[r2SCAN+rVV10] alpha-cristobalite SiO2 (101) surface carrying 4.9 × 10¹⁴ single silanols/cm², band of the bend of OH bonded to Ge (the higher in wavenumber of 2 such; one mode per cell) at the reacting site after the step Ge-O-H* + Hf(NMe2)4 → Ge-O-Hf(NMe2)3* + HNMe2 (earlier: GeCl4 binds at O-H and loses Cl as HCl, then H2O replaces the grafted group's Cl with OH, releasing HCl (three times)), 1.6 nm² per periodic cell (remark: such values missed their lab check in r2SCAN+rVV10; the product may have lower forms): harmonic wavenumber = 1298 cm-1